Calculated properties

* (001) silicon with a nitrided SiO2 dielectric, Si atom (bonded to 1 H at 1.50 Å, 1 N at 1.75 Å and 2 Si at 2.33 to 2.35 Å; bonded to the added H; 1.3 Å into the Si from the interface) at a regular Si-Si bond with added H (charge -1; 1.2 Å into the Si from the interface) in a stack: HSE06 ΔSCF (remark: atoms' shifts narrowly missed their lab check; one small model of the interface; atoms move off their sites; the frozen core made Si's shifts 12% too large in test molecules) ΔBE (Si 2p, same atom, with defect minus without) -0.47 eV